an extra H atom in amorphous Ta50C25N25, mean over cells, without zero-point energy by r²SCAN (remark: not checked against measurements; a cell of the glass isn't fully settled; a learned potential made the glass) => incorporation energy per atom at the most stable site (H₂ gas reference) -0.50 eV
cubic C in Fd-3m, Ru_C defect, charge +1, spin 1/2, about D2d symmetry, nucleus: C with 4 C at 1.54 to 1.56 Å, 2.97 Å from the atom with the most spin, mean of 4 alike by HSE => ¹³C hyperfine A-tensor eigenvalue closest to zero 0.22 MHz, ¹³C hyperfine principal value A2 (intermediate in magnitude) -1.94 MHz, largest-magnitude principal component of the carbon-13 HFC tensor -2.06 MHz, core spin-polarisation contribution to the ¹³C Fermi contact term 0.08 MHz